HSE06 run on In2Ga5Sb7 in P1, Sn substituting for Sb (site 5 of 7), 1 in 14 finished: substitution energy = 0.96 eV
rVV10 run on Ge6SSeTe4 in P3m1, point defect Cl(S), 1 in 4 (remark: doubtful) finished: substitution energy = -0.06 eV
GGA-PBEsol run on Ag3Cu5 in P4mm, point defect Ni(Ag) (site 2 of 3), 1 in 12 finished: substitution energy = 0.12 eV
GGA-PBEsol run on Ta2RuNiSn2 in I-42d, point defect Os(Ru), 1 in 4 (remark: doubtful: it relaxed to a cell whose proportions differ from the given one's by over 8%) finished: substitution energy = 0.25 eV